Compound	Symmetry	Functional	Shear modulus G [GPa]	Modulus of elasticity [GPa]	Lateral contraction ratio ν	D$_{calc}$ [g/cc]	Bulk modulus of elasticity [GPa]	Universal elastic anisotropy index
ZrNi$_5$Si$_2$	Immm	DFT-r2SCAN	78.2	207	0.32	7.35	195	0.65
Ta$_3$V$_8$Pt	R3m	DFT-r2SCAN	82.7	219	0.33	10.9	211	0.01